HSE06+D3 gives Hf₂Sn₂Se₅S in Pmn2₁ a volume per atom of 24.7 Å³/atom. PBEsol+DMFT at 600 K, paramagnetic gives Cu₂NiO₄ in Fd-3m (double counting: following, kelvin: 600) a paramagnetic DMFT band gap of 0.0 eV, a largest long-time local moment (z component, paramagnetic DMFT) of 2.7 μB and a largest instantaneous local magnetic moment along one axis from DMFT of 2.79 μB. r²SCANh gives orthorhombic SrSnO3 in Pnma a magnetic moment per atom of 0.00 μB per atom. r2SCAN predicts that Li₅AsF₂ in P4/nmm has a magnetic moment per atom of 0.00 μB per atom. an optimally tuned hybrid (PBE-based, with a spin-orbit correction) gives PbBiO2F in P4/nmm a calculated energy difference ΔEg between the smallest direct and fundamental band gaps using the optimally tuned (OT) hybrid of 0.25 eV. r2SCAN gives SrFe₂OS₂ in Pmmn a volume per atom of 18.7 Å³/atom. r2SCAN predicts that W₁₀C₉ in R-3m has a crystal density of 15.86 g cm⁻³, an energy above the convex hull of competing phases of 47 meV per atom, a cohesive energy per atom of 7.92 eV atom⁻¹ and an electronic density of states at the Fermi level N(EF) of 0.18 per eV per atom. r²SCAN+rVV10 gives RhSCl in P3m1 a volume per atom of 19.1 Å³/atom.